Calculated properties

When Si: silicon with 1 As, 2 N and 1 H added, in charge state +1, structure cced32 is calculated with PBEsol, the energy from the start is -0.76 eV.
We ran PBEsol on HfO2: monoclinic HfO2 with 1 N and 1 H added, structure d02758 and found that its energy from the start is 0.23 eV.